α-Al2O3, Si–vacancy defect pair (SiAl–VO), charge +1 by r2SCAN (remark: such values missed their lab check, which had only other elements) → initial-state ΔBE(Al 2p) vs. defect-free crystal (single atom at r = 2.2 Å from defect center) 0.48 eV, initial-state ΔBE(Al 2p) vs. defect-free crystal (single atom at r = 2.4 Å from defect center) 0.64 eV, initial-state ΔBE(Al 2p) vs. defect-free crystal (single atom at r = 2.7 Å from defect center) 0.50 eV, initial-state ΔBE(Al 2p) vs. defect-free crystal (single atom at r = 3.2 Å from defect center) 0.36 eV